Calculated properties

Task: estimate the rev-vdW-DF2 result for cyclo[C(CHCH3)CHCHCHCH] adsorbed on Ni/Si-terminated NiSi(010) (axes b < a < c).
Answer: shortest C–Si bond length between adsorbate and surface 1.95 Å, shortest C–Ni bond length between adsorbate and surface 2.16 Å and longest carbon-carbon bond length in the adsorbate 1.54 Å

Q: What does rev-vdW-DF2 give for CH3 adsorbed on (112)-oriented, Si-terminated tetragonal MoSi2 after prior adsorption of 5.6 I atoms/nm² (1.24 nm² cell) (remark: the surface itself rearranges; the search may have missed a lower arrangement of the layer)?
A: The shortest C–Si bond length between adsorbate and surface is 1.88 Å and the carbon–hydrogen bond length in the adsorbate is 1.10 Å.